First-principles data

Within r²SCAN+rVV10, MgSc$_4$In$_5$Te$_{10}$ (space group C2/m, no. 12) is found to have a density of 5.74 g/cm³, an energy above competing phases of 34 meV/atom, a cohesive energy of 3.77 eV/atom and a states at Fermi level of 0.11 per eV per atom.
Within r²SCAN+rVV10, ZrVReO$_8$ (space group P2$_1$, no. 4) is found to have a volume of 12.4 Å³/atom.
The (10-11) surface of MgAu2Ga (space group P63/mmc) was studied in r²SCAN, where its work function equals 3.99 eV.
Cu2TiCl6 (space group P-1) was studied in r²SCAN+rVV10, where its net moment equals 0.00 μB/atom.
A He$_{i}$ center in NaZr$_6$Co$_3$NiSiAs$_6$ (space group P3m1, no. 156) was studied in r²SCAN, where its binding energy of one added He atom equals -0.34 eV, its volume that one added He atom takes up equals 4.2 Å³ and its change of the cell's net moment with one He atom added equals 0.00 μB.
The (0001) facet of Pt$_2$Hf$_7$N$_6$ (space group R$\bar{3}$m, no. 166) (slab: large) was studied in r²SCAN, where its adsorption energy of F by r2SCAN equals 0.03 eV.
KZnScSeS$_2$ (space group Cmc2$_1$, no. 36) was studied in r²SCAN, where its density equals 3.45 g/cm³, its energy above competing phases equals 20 meV/atom and its cohesive energy equals 4.08 eV/atom.
Within r²SCAN, NiAu$_{17}$In$_9$Sn$_9$ (space group P31m, no. 157) is found to have a calculated band gap of 0.00 eV.